Computed values

InS (space group I4/mcm); TASK; calculated excess of the least direct gap over the band gap in TASK 0.00 eV
chalcopyrite BeCN2; TASK; calculated excess of the least direct gap over the band gap in TASK 0.00 eV